Calculated properties

r2SCAN molecular dynamics predicts that the recoil ejection of Si from the surface of Si(111) with one chemisorbed fluorine atom on every atop site (Si launched straight out along the surface normal, E_recoil = 13.01 eV, 4×Si-Si bonds, 2.36 Å under the highest atom, A = 1.15 nm², T = 0 K, one run) has a site-projected magnetic moment of the Si (atomic spheres) at 54.51 fs of 0.30 Bohr magnetons, a site-projected magnetic moment of the Si (atomic spheres) at 66.34 fs of 0.40 Bohr magnetons, a site-projected magnetic moment of the Si (atomic spheres) at 84.5 fs of 0.45 Bohr magnetons and a site-projected magnetic moment of the Si (atomic spheres) at 110.65 fs of 0.51 Bohr magnetons.

r2SCAN molecular dynamics gives the recoil ejection of Si from the surface of Si0.5Ge0.5(100)-(2×1):H surface with one H bonded to each dimer atom (kick along the outward normal to the Si atom, which has 3 Si-Ge and 1 Si-Si bonds to the surface and lies 2.69 Å below the highest atom, 1.22 nm² cell at 0 K, one trajectory after a recoil of 11.6 eV) a site-projected magnetic moment of the Si (atomic spheres) at 6.16 fs of 0.00 Bohr magnetons, a site-projected magnetic moment of the Si (atomic spheres) at 13.05 fs of 0.00 Bohr magnetons, a site-projected magnetic moment of the Si (atomic spheres) at 19.52 fs of 0.00 Bohr magnetons, a site-projected magnetic moment of the Si (atomic spheres) at 27.62 fs of 0.01 Bohr magnetons, a site-projected magnetic moment of the Si (atomic spheres) at 36.2 fs of 0.02 Bohr magnetons and a site-projected magnetic moment of the Si (atomic spheres) at 45.46 fs of 0.02 Bohr magnetons.